Crystal & System & Theory & Remark & Activation energy of the reaction from the adsorbed state, from the local Arrhenius slope at 250 °C [eV] & log10 of the first-order rate constant for reaction of the adsorbed species, in s⁻¹, at 250 °C & log10 of the rate constant of the reverse reaction in s⁻¹ at 250 °C & log10 of the desorption rate constant of the gaseous product in s⁻¹ at 250 °C & log10 of the reaction probability at 250 °C \\
\hline
a-SiO$_{2}$ (4.1 OH/nm²) & reaction C5H13O2Si* + H2O → C5H14O3Si + H* at a full inhibitor layer of trimethoxy(propyl)silane (bound by Si(nPr)(OMe)3 + H* → SiC5H13O2* + CH4O; 2.8 per nm²), 1.45 nm² cell, gas at 10 Pa & transition-state theory on optB88-vdW//r2SCAN+rVV10 & r2SCAN+rVV10 missed its lab check on layers' densities and losses; one patch of a glass that a learned potential made; the slab has a lower form & 1.29 & -1.0 & 4.9 & 11.4 & -13.7 \\